Computed values

Tl4CaBr6 (P4/mnc) by r²SCAN+rVV10 => formation energy -1.32 eV atom⁻¹
Mg₃OCl₄ (No. 46) by DFT (PBE) => mass density 1.56 g cm⁻³, cohesion energy 3.67 eV atom⁻¹
BaTh₆Pt₃ (No. 186) by DFT (r2SCAN) => mass density 11.87 g cm⁻³, energy above the lowest-energy combination of other phases 152 meV per atom, cohesion energy 6.11 eV atom⁻¹, DOS at the Fermi level 0.96 per eV per atom
Sr₂CoTiO₆ (No. 225) by r²SCAN+U => maximum on-site magnetic moment 0.96 Bohr magnetons, spontaneous magnetization 0.00 T, energetic preference for ferromagnetism over the lowest-lying alternative ordering -3.4 meV per magnetic atom